First-principles data

(11$\bar{2}$0)-oriented Ta$_3$Se$_4$ surface in P6$_3$/m, No. 176, 10.0 Å thick by BLYP → work function Φ 4.07 eV
(0 0 1)-oriented sodium chloride surface, 8.4 Å thick by PET-OMAD-S (machine-learned potential) → surface formation energy 0.17 J/m2; vs lab value: surface energy 0.3 J/m² ((001) face, extrapolated to 0 K, cleavage or contact angle)
VW$_2$GeSi$_5$ in Fmm2, No. 42 by hybrid DFT (HSE06) (remark: doubtful: it includes the strain energy of another functional's geometry) → E$_{form}$ -0.33 eV per atom
CaYPS in R3m, No. 160 by TASK (remark: doubtful) → electron effective mass m* 0.34 m_0
As$_2$SSe$_2$ in P$\bar{1}$, No. 2, Sn-on-As substitution (Sn$_{\mathrm{As}}$) (next to 3 Se), 1/12 substitution by HSE06+D3(BJ) → calculated largest spacing between adjacent energy levels near the Fermi level 0.440 eV, calculated energy separation between the highest filled and lowest empty states 0.000 eV; vs lab value: undoped As2SSe2 (amorphous): optical gap 1.94 eV
Ag$_5$Al$_2$ in R$\bar{3}$m, No. 166 by DFT (r2SCAN) → D(E) averaged from about 0.2 eV below to about 0.2 eV above E$_F$ 0.256 states/eV per atom
BaLaZn$_2$Si$_2$ in P$\bar{3}$m1, No. 164 by MACE-MPA-0 (machine-learned potential) → V/N 24.9 Å^3/atom
La5PSe4 in I4/mmm, neutral La vacancy (next to 1 P and 5 Se), 30-atom cell by r²SCAN+D3(BJ)-ATM → D(E) averaged from about 0.4 eV below to about 0.4 eV above E$_F$ 0.446 states/eV per atom
(1 0 1)-oriented CaLaCo$_4$As$_4$ surface in P4/mmm, No. 123, 7.4 Å thick by DFT (PBEsol) → surface formation energy 1.15 J/m2
ilmenite-type zinc metagermanate by hybrid DFT (HSE06) → calculated direct band gap 4.631 eV
Ti$_3$Ru$_4$Al in Pmmm, No. 47, Pt-on-Ru substitution (Pt$_{\mathrm{Ru}}$) (next to 4 Al and 4 Ti), 1/16 substitution by DFT (r2SCAN) → substitution energy -0.94 eV
Fe$_3$S in I$\bar{4}$, No. 82 by hybrid DFT (HSE06) → calculated band gap 0.00 eV